Compound  System  Method  Remark  Harmonic vibrational wavenumber ν̃ [cm⁻¹]
(101) surface of α-cristobalite SiO2 with 4.9 Q³ silanols/nm²  band of the Si-O stretch of OH bonded to Hf and Si (one mode per cell) at the reacting site after the step O-H* + Hf(OMe)4 → O-Hf(OMe)3* + MeOH, supercell cross-section 1.6 nm²  DFT-PBEsol  such values missed their lab check in r2SCAN+rVV10; the product may have lower forms  836